{"formula": "ZrSnGeSiO8", "sg": "Pm", "xc": "GGA-PBEsol", "average volume per atom [Å³/atom]": 10.5}
{"formula": "ruthenium", "case": "(10-11) facet, 6.1 Å film", "xc": "r²SCAN", "surface energy [J m-2]": 3.22}
{"formula": "tetragonal rutile tin dioxide", "xc": "HSE12", "calculated E_gap [eV]": 3.44, "experimental value": "band gap = 3.6 eV (tetragonal)"}
{"formula": "zinc-blende AlAs", "sg": "F-43m", "case": "neutral As interstitial, 32-atom cell, Al-rich", "xc": "SevenNet-l3i5 (machine-learned potential)", "energy of formation [eV]": 3.48}
{"formula": "ordered Ga1.5Al0.5NP", "sg": "R3m", "case": "(11-20) facet, 5.3 Å film", "xc": "DFT-LDA", "remark": "doubtful: it includes the strain energy of another functional's geometry", "surface energy [J m-2]": 0.96}
{"formula": "PdNb2S6 (palladium niobium sulfide)", "sg": "C2/m", "case": "H_{i}⁰ defect, 27-atom cell", "xc": "rev-vdW-DF2", "electronic DOS in a window of about ±0.4 eV centered on the Fermi energy [states/eV per atom]": 0.189}
{"formula": "Mg5Pt6Al intermetallic", "sg": "Immm", "xc": "HSE", "electronic DOS in a window of about ±0.4 eV centered on the Fermi energy [states/eV per atom]": 0.186}
{"formula": "Mg4Pt5Al intermetallic", "sg": "P4/mmm", "case": "Mg_{Pt}⁰ defect (site 1 of 3), 40-atom cell, from the pure elements", "xc": "HSE", "remark": "doubtful: it includes the strain energy of another functional's geometry", "energy of formation [eV]": 1.87}
{"formula": "MnPdTe4", "case": "(010) film, about 8 Å thick ({11-20} on the underlying hexagonal axes), with Ni for the outermost Mn", "xc": "HSE", "remark": "doubtful", "electronic DOS in a window of about ±0.2 eV centered on the Fermi energy [states/eV per atom]": 0.326}
{"formula": "CaSn2S3 (calcium tin sulfide)", "sg": "I4/mmm", "case": "Al_{Sn} defect, 1 in 10", "xc": "LMBJ", "calculated largest energy gap near the Fermi level [eV]": 0.497, "calculated energy gap between occupied and unoccupied states [eV]": 0.000}
{"formula": "Pt4Cu2Al9", "sg": "P-1", "xc": "HSE03", "electronic DOS in a window of about ±0.4 eV centered on the Fermi energy [states/eV per atom]": 0.192}
{"formula": "AgRhF5 (silver rhodium fluoride)", "sg": "C2/c", "case": "V_{F}⁰ defect (site 3 of 3), 28-atom cell, from the pure elements", "xc": "GGA-PBEsol", "energy of formation [eV]": 3.09}
{"formula": "Cu2HgGeSe3Te", "sg": "Cm", "case": "Si substituting for Ge, 1 in 4", "xc": "r²SCAN", "lattice parameter a [Å]": 8.340, "length of lattice vector b [Å]": 8.313, "cell parameter along the c axis [Å]": 6.956, "average nearest-neighbor distance at the 4-coordinate dopant site [Å]": 2.375, "ΔV_atom/V_atom [%]": -0.675}
{"formula": "IrCo2Ni intermetallic", "sg": "P-6m2", "case": "(11-20) facet, 3.9 Å film", "xc": "HSE", "net magnetic moment μ [μB per atom]": 1.60}
{"formula": "Y6RuIn2 intermetallic", "sg": "P-62m", "xc": "vdW-DF3-opt1", "electronic DOS in a window of about ±0.4 eV centered on the Fermi energy [states/eV per atom]": 1.253}
{"formula": "SnAu2F8", "sg": "P-1", "case": "sheet, 1 layer", "xc": "DFT-LDA", "remark": "doubtful", "electron effective mass [m0]": 2.47}
{"formula": "W3MoS6Se2", "sg": "P-6m2", "case": "neutral W vacancy (next to 6 S), 36-atom cell, from the pure elements", "xc": "r2SCAN+rVV10", "energy of formation [eV]": 5.94}
{"formula": "ordered ZnS0.6Te0.4", "sg": "R3m", "case": "Bi_{S} defect (site 3 of 3), 1 in 12", "xc": "r2SCAN+D3(BJ)", "remark": "doubtful: the moment doesn't fit the electron count, so bands are partly filled on this k-mesh", "total magnetic moment per cell [μ_B]": 0.555, "largest local spin magnetic moment μ_spin [μ_B]": 0.097}
{"formula": "Ba3SrPBr5", "sg": "Imm2", "xc": "GGA-PBEsol", "remark": "doubtful: the cell and its end members may not have kept one structure", "mixing enthalpy with respect to C2/m Sr4PBr5 and C2/m Ba4PBr5 [meV per atom]": -7.295}
{"formula": "Ti2Ni2Ag intermetallic", "sg": "P4/mbm", "case": "Nb_{Ti} defect, 1 in 12", "xc": "GGA-PBEsol", "ΔE_sub [eV]": 0.65}
{"formula": "ordered Ta0.5Nb2.5W2Mo2", "sg": "Amm2", "xc": "HISS", "remark": "doubtful: it includes the strain energy of another functional's geometry", "mixing enthalpy with respect to Fmmm Ta3W2Mo2 and Fmmm Nb3W2Mo2 [meV per atom]": 0.481}
{"formula": "Sc2In3Ga3N8", "sg": "Cm", "case": "neutral N vacancy (site 6 of 8), 32-atom cell, from the pure elements", "xc": "SevenNet-l3i5 (machine-learned potential)", "energy of formation [eV]": 2.18}
{"formula": "In2CrTeO8", "sg": "Cmmm", "case": "(010) facet, 3.4 Å film", "xc": "r²SCAN", "surface energy [J m-2]": 0.92}
{"formula": "Nb2Pt2S4Te3Se", "sg": "P1", "xc": "DFT-LDA", "remark": "doubtful: it includes the strain energy of another functional's geometry", "mixing enthalpy with respect to Cm NbPtS2Se2 and Cm NbPtS2Te2 [meV per atom]": -5.126}
{"formula": "MgFe6P4 (magnesium iron phosphide)", "sg": "P-6m2", "xc": "DFT-LDA", "remark": "doubtful: the average over energy may be far from the value at the Fermi level itself, and can even change the other way", "electronic DOS in a window of about ±0.4 eV centered on the Fermi energy [states/eV per atom]": 1.034}
{"formula": "Mn3Ga2Al", "sg": "Cmmm", "case": "(010) surface, 11.4 Å film", "xc": "r²SCAN", "calculated E_gap [eV]": 0.00}
{"formula": "Sn3Ge2Si7", "sg": "Cm", "case": "As_{Ge} defect (next to 4 Si), 1 in 6", "xc": "r²SCAN", "electronic DOS in a window of about ±0.4 eV centered on the Fermi energy [states/eV per atom]": 0.186}
{"formula": "TiV", "sg": "P4/nmm", "case": "(001) surface, 12.9 Å film", "xc": "r²SCAN", "work function φ [eV]": 3.41}
{"formula": "alpha-magnesium sesquicarbide", "case": "(001) facet, 7.4 Å film", "xc": "AM05", "ionisation energy [eV]": 3.48}
{"formula": "GaAl2PSb2", "sg": "Cm", "xc": "HSEsol", "calculated smallest direct gap [eV]": 1.441}
{"formula": "Y6Rh5Cu intermetallic", "sg": "Cmmm", "case": "(010) facet, 14.3 Å film", "xc": "HISS", "remark": "doubtful: it includes the strain energy of another functional's geometry", "surface energy [J m-2]": 1.34}
{"formula": "In2GaN3 (indium gallium nitride)", "sg": "P-3m1", "case": "(10-10) facet, 11.0 Å film", "xc": "LAK", "remark": "doubtful: it includes the strain energy of another functional's geometry", "surface energy [J m-2]": 1.93}